Crystal & Symmetry & System & Method & Remark & Formation enthalpy [eV] \\
\hline
willemite-II silicon nitride & I-43d, #220 & neutral vacant Si site (Va_Si), 28-atom host supercell, Si-rich regime & PBEsol+D3 & doubtful: it includes the strain energy of another functional's geometry & 10.7 \\
ferroelectric orthorhombic hafnia & - & neutral vacant O site (Va_O) (3-fold site), 24-atom host supercell, Hf-rich regime & DFT-r2SCAN & doubtful: it includes the strain energy of another functional's geometry & 1.2 \\
CLi2Sr2Te & Pmn2_1, #31 & neutral vacant Li site (Va_Li) (11-fold site), 24-atom supercell, elemental reference states & PET-OMat-S+D3(BJ) (machine-learned potential) & - & 1.2 \\
N3NbTa2 & Pmc2_1, #26 & neutral B interstitial (B_i), 24-atom supercell, elemental reference states & DFT-PBE & - & 4.4 \\
Pb3S2Se & Immm, #71 & neutral Pb antisite on the Se site (Pb_Se), 30-atom supercell, elemental reference states & DFT-PBEsol & doubtful & 2.7 \\
CdHgSe2 & R3m & neutral Se-on-Hg antisite, 28-atom cell, from the pure elements & PET-MAD-S 1.6 (machine-learned potential) & - & 1.9 \\
Sr2CaTa3O9 & P4/mmm & neutral Ca-on-Sr antisite, 30-atom cell, from the pure elements & MACE-MPA-0 (machine-learned potential) & - & 0.3 \\
AlAs3Ga2 & Imm2, #44 & neutral Al antisite on the Ga site (Al_Ga), 30-atom supercell, elemental reference states & PET-OMat-S (machine-learned potential) & - & -0.3 \\
AlGaNP & Pmm2, #25 & neutral vacant Ga site (Va_Ga), 32-atom supercell, elemental reference states & DFT-PBE & doubtful: it includes the strain energy of another functional's geometry & 2.1 \\
silver indium sulfide (AgInS2) & Fdd2, #43 & neutral vacant Ag site (Va_Ag), biaxially strained by -1% in the (110) plane, supercell of 32 atoms, pure-element chemical potentials & DFT-PBEsol & - & 1.0 \\
barium aluminum tantalate (Ba2AlTaO6) & P4/mmm, #123 & neutral O self-interstitial (O_i), 30-atom supercell, elemental reference states & SevenNet-l3i5 (machine-learned potential) & - & 1.0 \\
AlBN2 & P-4m2, #115 & neutral vacant N site (Va_N), 32-atom supercell, elemental reference states & DFT-PBE & - & 3.9 \\